First-principles data

hybrid DFT (HSE06) run on CaIrO3, (001) film, about 10 Å thick, with Se for the outermost O (remark: doubtful) finished: valence band maximum below the vacuum level = 4.63 eV
DFT (r2SCAN) run on Hg₅SeTe₄ (No. 8), (0 1 0)-oriented surface, thickness t = 9.1 Å (remark: doubtful: the cells may differ in a second way, such as a distortion that only some of them made, so their differences needn't come from the stated change) finished: valence band maximum below the vacuum level = 5.19 eV